Simulation summary

Formula	System	Functional	Remark	Result
amorphous InGaZnO4 of low density (5.53 g/cm³)	O atom (bonded to 1 In, 1 Ga and 2 Zn; 3.45 Å from the defect) at interstitial H (charge -1; as H on metal; nearest metals Zn at 1.6 Å, Zn at 2.0 Å, Zn at 2.6 Å, Ga at 3.1 Å and Ga at 3.2 Å)	r²SCAN	such values missed their lab check; a learned potential made the glass; usually not the lowest form at this charge	quadrupole coupling C_Q of ¹⁷O 3.79 MHz; field-gradient asymmetry η 0.71
a-SiO2 functionalized with OH at 4.1 groups/nm²	Si atom (in ClSi; bonded to Cl, and to 3 O of the surface) of the adsorbed product of the step O-H* + (O)2SiCl2* → (O)3SiCl* + HCl (earlier: SiCl4 binds at O-H and loses Cl as HCl, then the grafted group loses Cl as HCl to another O-H), coverage 0.69 per nm²	PBEsol ΔSCF on r2SCAN+rVV10 geometries	its lab check passed, but had no case like this; one small patch, and a learned potential made the glass; the surface is metastable, as it has a lower form; the product may have lower forms	core-level Si 2p3/2 binding energy (from the vacuum level of the adsorbate-free surface, calibrated to one measured line) 108.93 eV; core-level Si 2p3/2 binding-energy shift (relative to the substrate's own line) 0.34 eV
aminated monoclinic HfO2(001), with 3.8 bridging NH2 and 3.8 bridging OH per nm², after replacing 2.8 NH2 per nm² by Cl	1.05 nm² cell	r2SCAN+rVV10	a rebuilt layer, which a real surface needn't reach; the starting surface has a lower form	mean Bader charge (added Cl bonded to 1 Hf) -0.69 e; mean Cl-Hf bond length (added Cl bonded to 1 Hf) 2.431 Å
bare Ru(0001)	reaction Ru(tmm)(CO)3 → Ru(tmm)(CO)2* + CO* (Ru(tmm)(CO)3 = tricarbonyl(trimethylenemethane)ruthenium) at a full inhibitor layer of 1,2,4-triazole (bound by triazole → C2H3N3*; 3.8 per nm²), 1.57 nm² cell	rev-vdW-DF2//r2SCAN+rVV10	not checked against measurements; an unconfirmed saddle; the inhibitors move aside, over an unknown barrier	transition-state energy (relative to the separated reactants) 0.46 eV; activation barrier (from the adsorbed state) 1.03 eV; shift of the transition-state energy by the inhibitor (inhibited less uninhibited surface, each at its best site) 3.79 eV